Calculated properties

When rhombohedral iridium trifluoride in R-3c is calculated with GW (G0W0 from r2SCAN), the calculated band gap is 3.4 eV.

We ran HSE06 on monoclinic Ba2YS3 in C2/m and found that its calculated band gap is 0.0 eV.